Computed values

Crystal  Symmetry  Case  Method  Remark  Result
Cl-covered Si₀.₅Ge₀.₅(100)-(2×1) in which both atoms of every dimer carry one Cl each  -  reaction AsH3 → AsH2* + H*, surface cell area 1.22 nm², p = 10 Pa  transition-state theory on r2SCAN+rVV10  this method missed its lab check on sticking probabilities; one random arrangement of the alloy; with estimated vibrations  log10 of the prefactor of the reaction from the adsorbed state in s⁻¹ (250 °C) 10.8; log10 of the rate constant of the reaction from the adsorbed state in s⁻¹ (250 °C) -4.1
gas-phase dissociative ionization e⁻ + HfCpCl2 → HfCl2 + Cp⁺ + 2 e⁻  -  -  ωB97M-V//ωB97X-D3(BJ)  not checked against measurements  thermochemical threshold energy at 0 K 12.86 eV
amorphous mixed oxide of indium, gallium and zinc in the atomic proportions 1:3:6  -  O atom (bonded to 2 In, 1 Ga and 1 Zn; 3.84 Å from the defect) at interstitial H (charge +1; as a hydroxyl; nearest metals Zn at 2.5 Å, Zn at 2.5 Å, Zn at 2.5 Å, In at 2.6 Å and Zn at 3.1 Å)  HSE06 on r2SCAN geometries  such values missed their lab check; a learned potential made the glass  quadrupole coupling C_Q of ¹⁷O 2.51 MHz
CuAl2  I4/mcm  Rh on Al's site  r²SCAN  -  relaxation volume (192-site supercell) -4.9 Å³; distance from the defect atom to the nearest Al atom 2.45 Å; displacement of the Rh defect atom from the center of its site 0.25 Å; Bader charge of the Rh defect atom -1.52 e
tetragonal HfSiO₄  No. 141  Fe at the Hf position  DD-RSH-CAM  this charge state isn't settled  distance from the Fe atom to its nearest neighbour, O (charge 0) 1.99 Å; displacement of the Fe atom from the lattice site (charge 0) 0.27 Å; distance from the Fe atom to its nearest neighbour, O (charge -1) 2.08 Å; displacement of the Fe atom from the lattice site (charge -1) 0.01 Å; distance from the Fe atom to its nearest neighbour, O (charge -2) 2.15 Å; displacement of the Fe atom from the lattice site (charge -2) 0.15 Å
Fe interstitial inside the layer of free-standing monolayer 2H-MoTe₂  -  -  rev-vdW-DF2  -  most stable charge with Fermi level in mid gap 0.00 e
Al(CH₃)_ads + H_ads → Al_ads + CH₄_ads on the (101̄1) surface of ruthenium  -  -  harmonic transition-state theory on r2SCAN+rVV10//rev-vdW-DF2  the same calculation in rev-vdW-DF2 missed its lab check on barriers; a lower path, on which other bonds change too, may exist  log10 of the forward rate constant in s⁻¹ (200 °C, per site at unit coverages) -6.2; log10 of the forward rate constant in s⁻¹ (300 °C, per site at unit coverages) -2.9; log10 of the forward rate constant in s⁻¹ (400 °C, per site at unit coverages) -0.5; log10 of the backward rate constant in s⁻¹ (300 °C, per site at unit coverages) 1.9
non-crystalline In-Ga oxide of metal composition In:Ga = 3:1  -  O atom (bonded to 4 In; 3.50 Å from the defect) at an O vacancy (charge 0; the missing O was bonded to 2 In and 1 Ga; nearest metals Ga at 1.6 Å, In at 2.2 Å, In at 2.6 Å, Ga at 3.0 Å and In at 3.6 Å)  LAK on r2SCAN geometries  such values missed their lab check; a learned potential made the glass  quadrupole coupling C_Q of ¹⁷O -2.03 MHz
I⁻ production by DEA to gas-phase BBrI₂ with BBrI as the neutral fragment  -  -  CCSD(T)//ωB97X-D3(BJ)  not checked against measurements  thermochemical threshold energy at 0 K 0.35 eV
alpha-quartz SiO₂  No. 154  Sn at the Si position, ground-state configuration in each charge state  r²SCAN  not checked against measurements  relaxation volume (charge 0) 13.4 Å³; slope of the formation energy with tensile biaxial strain in the (001) plane (charge 0) -53 meV/%; slope of the formation energy with tensile strain under uniaxial stress along [100] (charge 0, minimum over orientations) -39 meV/%; slope of the formation energy with tensile strain under uniaxial stress along [100] (charge 0, maximum over orientations) 12 meV/%
reorganized amorphous Si₃N₄ surface with NH₂ and NH terminations after HF adsorption to a coverage of 6.9 nm⁻²  -  removal of one surface atom as SiF4(g), 1.16 nm² surface cell  rev-vdW-DF2//r2SCAN+rVV10  not checked against measurements; a rebuilt layer, which a real surface needn't reach; an upper bound; one patch of a glass that a learned potential made  removal energy (at the easiest site found, with any ligands taken from the surface) 3.95 eV
an adlayer of CHC on Ni/Si-terminated NiSi(010) (axes b < a < c)  -  1.16 nm² cell  rev-vdW-DF2  not checked against measurements; the surface itself rearranges  mean formation energy per adsorbate (1.7 per nm², against CH4(g) and H2(g)) 2.59 eV; mean formation energy per adsorbate (3.5 per nm², against CH4(g) and H2(g)) 2.61 eV; mean formation energy per adsorbate (4.3 per nm², against CH4(g) and H2(g)) 2.78 eV; mean formation energy per adsorbate (6.1 per nm², against CH4(g) and H2(g)) 3.04 eV; mean formation energy per adsorbate (6.9 per nm², against CH4(g) and H2(g)) 3.12 eV; mean formation energy per adsorbate (8.7 per nm², against CH4(g) and H2(g)) 3.40 eV
clean C54-TiSi₂(001)  -  C atom (bonded to O and W; C-O 1.14 Å, C-W 2.08 Å) of intact adsorbed W(CO)6, coverage = 0.64/nm2  r2SCAN+rVV10  the thin slab distorts; the surface is metastable, as it has a lower form; at best metastable, as a reacted form is lower  height above the adsorbate-free surface's top heavy atom 3.5 Å
gas-phase dissociation Zr(OEt)2 → Zr(OEt) + OEt  -  -  r2SCAN-D4//ωB97X-D3(BJ)  not checked against measurements; a ground state's spin is unsure; a structure keeps a stray imaginary mode  bond dissociation energy at 0 K 4.85 eV
noncentrosymmetric orthorhombic Pca2₁ polymorph of HfO₂  -  (111)-oriented film, -1% biaxial strain  r2SCAN+rVV10  -  volume per cation site 32.71 Å³; mean polar displacement of the anions from their fluorite sites 0.293 Å; mean in-plane stress (positive if tensile) -4.3 GPa
wurtzite CdS  P63mc  interstitial Mo  DD-RSH-CAM  a lower state may be missing; less sure for a partly filled d or f shell; this method missed its lab check  transition level above valence band (+3/+2) 1.50 eV; transition level below conduction band (+3/+2) 1.31 eV; transition level above valence band (+2/+1) 2.27 eV; transition level below conduction band (+2/+1) 0.54 eV; transition level above valence band (+1/0) 2.76 eV; transition level below conduction band (+1/0) 0.05 eV
rutile GeO₂  -  Li interstitial defect  DD-RSH-CAM  -  distance from the Li atom to its nearest neighbour, O (charge +1) 1.72 Å
GaMe3 adsorbed on bare α-Al2O3(0001)  -  coverage 0.73 per nm², intact  rev-vdW-DF2//r2SCAN+rVV10  not checked against measurements; at best metastable, as a reacted form is lower in r2SCAN+rVV10  adsorption energy (negative if bound) -1.49 eV
bare tungsten(110)  -  reaction [C2H3O2]* + WCl5 → Cl* + [C2H3O2]WCl4* at a full inhibitor layer of acetic acid (bound by AcOH → C2H3O2* + ½ H2; 7.4 per nm²), less one molecule per cell,, surface cell area 1.48 nm², p = 10 Pa  transition-state theory on rev-vdW-DF2//r2SCAN+rVV10  not checked against measurements; a structure isn't fully relaxed; an upper limit; each molecule is taken to wait as the bound ion; from a constrained structure, not a true saddle; the true top may be higher; with estimated vibrations  log10 of the reaction probability per collision (400 °C) -13.7
In-P bond oxidation in an aqueous medium with HO₂⁻ as the oxidant (InP represented by an In(OH)₂(H₂O)-PH₂ cluster)  -  3 extra explicit H2O, [etchant] = 1 M, multistep oxidation pathway  LC-ωPBE-D3(BJ)/SMD//B3LYP-D4  this method missed its lab check; the change with temperature is unreliable; B3LYP-D4 and ωB97M-V disagree, so the saddle may be misplaced; the metal has fewer neighbors than in many solids, so may react far more easily than its film; the metal may hold too few waters; ωB97M-V's barriers on metals are below measured ones  log10 of the Eyring rate per bond in s⁻¹ (80 °C, 1 mol/L of etchant) -6.3
gaseous HfH(NMe2)2⁻  -  singlet, anion of: bis(dimethylamido)hydridohafnium  PBE0-D3(BJ)//ωB97X-D3(BJ)  -  electronic energy of the triplet relative to the singlet 0.21 eV
amorphous InGaZnO4 (cooled at 270 K/ps)  -  O atom (bonded to 1 In, 1 Ga and 2 Zn; 3.62 Å from the defect) at interstitial H (charge +1; as a hydroxyl; nearest metals Zn at 2.4 Å, Zn at 2.5 Å, Ga at 2.6 Å, In at 2.8 Å and Zn at 2.8 Å)  r²SCAN  not checked against measurements; a learned potential made the glass; includes a lasting rearrangement of the glass; without the cell's charged background, about 0.2 eV higher per unit of positive charge; with the core hole its sign may differ  initial-state O 1s binding-energy shift (relative to its element's mean in the defect-free film) 0.09 eV; initial-state O 1s binding-energy shift (relative to the same atom without the defect) 0.05 eV
LaF₃(0001) surface  -  reaction LaI* + 2 F* → La vacancy + LaF2I(g) at a top La atom (originally bonded to 9 F), 1.33 nm² surface cell  ωB97M-V//r2SCAN+rVV10  not checked against measurements  desorption energy of the etch product 6.69 eV
p(2×2)-reconstructed clean Si(100) with buckled dimers  -  one impact of a neutral 15 eV Ar atom, normally incident, aimed 1.79 Å from a top-layer Si atom and 0.84 Å from one 1.4 Å deep, substrate temperature 0 K, depths relative to the highest substrate atom, negative above it  r2SCAN molecular dynamics  one trajectory, not a mean  gain in potential energy (at 44.7 fs) 5.70 eV; gain in potential energy (at 53.8 fs) 5.91 eV; gain in potential energy (at 84.1 fs) 7.99 eV; gain in potential energy (at 108.1 fs) 8.88 eV; gain in potential energy (at 126.1 fs) 8.34 eV; gain in potential energy (at 162.1 fs) 8.00 eV
the gas-phase dissociative ionization e⁻ + ZrCpMe3 → ZrCpMe2⁺ + CH3 + 2 e⁻  -  -  ωB97M-V//ωB97X-D3(BJ)  not checked against measurements  thermochemical threshold energy at 0 K 9.02 eV
amorphous mixed oxide of indium, gallium and zinc in the atomic proportions 5:1:3  -  Zn atom (bonded to 4 O; 2.24 Å from the defect) at interstitial H (charge +1; as a hydroxyl; nearest metals Zn at 2.2 Å, Ga at 2.4 Å, In at 2.5 Å, In at 2.8 Å and In at 2.9 Å)  r²SCAN  such values missed their lab check; a learned potential made the glass  quadrupole coupling C_Q of ⁶⁷Zn 19.2 MHz; field-gradient asymmetry η 0.54
thermal-mode ALD of MoSi₂, step 1 Mo(PF₃)₆, step 2 SiH₃CH₃, on the Si-terminated tetragonal MoSi₂(112) growth surface  -  doses: 10 Pa for 2 s then 100 Pa for 10 s, with 5 s purges  a mean-field microkinetic model on r2SCAN+rVV10//rev-vdW-DF2 (worse than guessing on published processes)  this model missed its lab check; saturation is unsure, as dense layers rebuild the surface; no growth of MoSi2, with solid SiC favoured; that may be false, as this functional puts deposition too far uphill  net Mo growth per cycle (100 °C) 0.00 atoms/nm²; net Si growth per cycle (100 °C) 0.00 atoms/nm²; net Mo growth per cycle (200 °C) 0.00 atoms/nm²; net Si growth per cycle (200 °C) 0.00 atoms/nm²; net Mo growth per cycle (400 °C) 0.00 atoms/nm²; net Si growth per cycle (400 °C) 0.00 atoms/nm²
gas-phase ion-pair formation e⁻ + Ta(NtBu)(NMe2) → Ta(NMe2)⁻ + NtBu⁺ (rearranged) + e⁻  -  -  B2GP-PLYP-D3(BJ)//ωB97X-D3(BJ)  not checked against measurements  thermochemical threshold energy at 0 K 12.21 eV
wurtzite ZnO  P63mc  Li on Zn's site next to interstitial H, charge 0, C3v symmetry, local vibrational mode: the 3rd highest of 5, shared by the defect's Li and H, 2-fold degenerate  r²SCAN  its lab check passed, but had no case like this; may lie within the host's longitudinal optical band  isotope shift of the harmonic wavenumber (⁶Li in place of ⁷Li at the defect's Li) 19.6 cm-1
a free-standing (010) film of 6 cation layers cut from monoclinic (P21/c) ZrO2  -  with 2 H2O taken up on each face per 27 Å² cell  HSE06 on r2SCAN+rVV10 geometries  not checked against measurements  energy relative to the bulk monoclinic (P21/c) phase and free H2O at 0 K -21.6 meV per cation
gas-phase dissociative electron attachment e⁻ + Se(tBu)Cl → Se(tBu)⁻ + Cl  -  -  B2GP-PLYP-D3(BJ)//ωB97X-D3(BJ)  not checked against measurements  thermochemical threshold energy at 0 K 0.83 eV
aqueous Ge-Sn oxidation by CH3CO3H (GeSn cluster model: GeH₂(OH)-SnH₃)  -  +3 explicit H2O, 1 M etchant, 1-step oxidation  ωB97M-V/SMD//B3LYP-D4  this method missed its lab check; probably too high, as this functional overestimates saddles with a long O-O bond  Gibbs energy of the transition state relative to the separated reactants (Ge-O forms, Sn-O forms, Ge-Sn breaks and O-O breaks, 25 °C) 123.3 kJ/mol